SevenNet-l3i5 (machine-learned potential) run on orthorhombic perovskite magnesium metagermanate, +1% biaxial strain in the (001) plane finished: total energy per atom referenced to zero strain = 2.178 meV/atom, average of the two in-plane principal stresses (tension taken as positive) = 3.594 GPa
SevenNet-l3i5+D3(BJ) (machine-learned potential) run on MgZn5O6 (P31m), -0.75% biaxial strain in the (0001) plane finished: total energy per atom referenced to zero strain = 0.859 meV/atom, average of the two in-plane principal stresses (tension taken as positive) = -1.523 GPa
PET-OMat-S (machine-learned potential) run on GaAl5P3As3 (P3m1), +1% biaxial strain in the (0001) plane finished: total energy per atom referenced to zero strain = 2.226 meV/atom, average of the two in-plane principal stresses (tension taken as positive) = 1.586 GPa
DFT-PBEsol run on IrCoSi2 (P21), +1.2% biaxial strain in the (001) plane finished: total energy per atom referenced to zero strain = 3.297 meV/atom, average of the two in-plane principal stresses (tension taken as positive) = 3.727 GPa
DFT-PBE run on rutile GeO2 (P42/mnm), -3% biaxial strain in the (001) plane finished: total energy per atom referenced to zero strain = 19.68 meV/atom, average of the two in-plane principal stresses (tension taken as positive) = -11.11 GPa
CHGNet 0.3.0 (machine-learned potential) run on ZnMn2Te4 (Fd-3m), +1.5% biaxial strain in the (111) plane finished: total energy per atom referenced to zero strain = 0.911 meV/atom, average of the two in-plane principal stresses (tension taken as positive) = 0.324 GPa
PET-OMat-S (machine-learned potential) run on B2 MgAu (Pm-3m), -3% biaxial strain in the (111) plane finished: total energy per atom referenced to zero strain = 17.32 meV/atom, average of the two in-plane principal stresses (tension taken as positive) = -5.308 GPa
DFT (LDA) run on Cu2InAlSe4 (P-3m1), +2.25% uniaxial strain along [11-20], other dimensions held finished: total energy per atom referenced to zero strain = 2.494 meV/atom, tension-positive uniaxial stress = 1.563 GPa
SevenNet-0+D3(BJ) (machine-learned potential) run on MgCdGa4O8 (F-43m), +1% biaxial strain in the (001) plane finished: total energy per atom referenced to zero strain = 1.001 meV/atom, average of the two in-plane principal stresses (tension taken as positive) = 1.409 GPa
rigid-ion Morse (force field) run on ordered Sn0.75Si0.25O2 (C2/m), +1% biaxial strain in the (001) plane, other dimensions held finished: total energy per atom referenced to zero strain = 3.609 meV/atom, average of the two in-plane principal stresses (tension taken as positive) = 5.150 GPa
DFT-PBEsol run on K3ZnH5 (I4/mcm), +0.75% biaxial strain in the (001) plane finished: total energy per atom referenced to zero strain = -0.155 meV/atom, average of the two in-plane principal stresses (tension taken as positive) = 0.240 GPa
AM05 run on ordered Cd0.5Zn0.5S (R3m), -1% biaxial strain in the (0001) plane finished: total energy per atom referenced to zero strain = 1.703 meV/atom, average of the two in-plane principal stresses (tension taken as positive) = -1.173 GPa
DFT-PBE run on HfSi3O8 (C2/m), +0.75% shear strain between [010] and [100] finished: total energy per atom referenced to zero strain = 0.276 meV/atom, τ = 1.303 GPa
rSCAN run on AgBiPCl, atomically thin sheet, +2% biaxial strain in its plane finished: total energy per atom referenced to zero strain = 3.701 meV/atom, average in-plane stress σ_2D (+ tensile, − compressive) = 1.004 N/m
PBE+D3 run on Al2BN3, atomically thin sheet, -2% biaxial strain in its plane finished: total energy per atom referenced to zero strain = 23.45 meV/atom, average in-plane stress σ_2D (+ tensile, − compressive) = -5.360 N/m
Stillinger-Weber (force field) run on MoTe2 (molybdenum(IV) telluride), atomically thin sheet, -1% biaxial strain in its plane finished: total energy per atom referenced to zero strain = 2.419 meV/atom, average in-plane stress σ_2D (+ tensile, − compressive) = -1.088 N/m